Mg6CdZnSe8 (space group Cmmm) by LDA (remark: without LO-TO splitting) -> highest zone-center phonon 301 cm-1
Ba2OsGaO6 (space group Fm-3m) by HSEsol (remark: not the ground state) -> calculated band gap 1.89 eV
Fe3Co4Ni5 (space group P2/m), [001], [010] shear strain component = +4.5% by MACE-MPA-0 (machine-learned potential) -> energy relative to the unstrained cell 9.402 meV/atom, shear stress 5.977 GPa
Zr2WMoS8 (space group P3m1), uniaxial [1-100] strain of +1.5%, laterally clamped by LDA -> calculated band gap 0.00 eV
RuCoNiSi6 (space group P3m1), -0.75% uniaxial strain along [0001] by GGA-PBE -> density of states within about 0.2 eV of the Fermi level 0.377 states/eV per atom, energy relative to the unstrained cell 0.382 meV/atom, uniaxial stress, positive in tension -1.304 GPa
CdZnO2 (space group R3m), +3% [0001] uniaxial strain by B3LYP -> calculated band gap 1.62 eV
beta-Sn-type indium antimonide, (001) biaxial strain, ε = +0.8% by GGA-PBE -> density of states within about 0.2 eV of the Fermi level 0.413 states/eV per atom, mean Fermi velocity 11.94 10⁵ m/s
ZrNbN2 (space group P4/mmm), under biaxial strain of +1% in the (001) plane, other dimensions fixed by GGA-PBE -> density of states within about 0.2 eV of the Fermi level 0.471 states/eV per atom, energy relative to the unstrained cell 4.514 meV/atom, mean in-plane stress, positive in tension 6.425 GPa
Mg3Cd2O5 (space group I4/mmm), (100) biaxial strain, ε = +2.4% by LAK (remark: doubtful) -> hole mass (harmonic mean over directions) 0.708 m_e
GaAlAsSb (space group R3m), +1% [0001] uniaxial strain by GGA-PBEsol -> energy relative to the unstrained cell 0.829 meV/atom, uniaxial stress, positive in tension 1.077 GPa
SnZrSSe3 (space group Pm) by rev-vdW-DF2 (remark: doubtful) -> density of states within about 0.2 eV of the Fermi level 0.168 states/eV per atom
Sr2HfNbO6 (space group I4/m) by GGA-PBEsol -> volume 13.2 Å³/atom
TiVO4 (space group Cmmm) by PBEsol+U -> largest spin moment on one atom 1.028 μB
Pb2HfTiO6 (space group P4mm) by WC (remark: doubtful: it includes the strain energy of another functional's geometry) -> energy relative to the Imm2 structure -7.25 meV/atom
chromium nitride (CrN) (space group I4/mmm), (001) biaxial strain, ε = -1.2% by PW91 -> magnetic moment 0.00 μB/atom
Mo2Sn2S5Se3 (space group Cm) by rev-vdW-DF2 -> mean distance from the Mo site to its 6 nearest neighbours 2.477 Å